hybrid DFT (HSE06) gives C6H12N2Te4Sn (space group C2/c) a calculated smallest direct gap of 2.206 eV and a hole mass (harmonic mean over directions) of 0.906 m_e.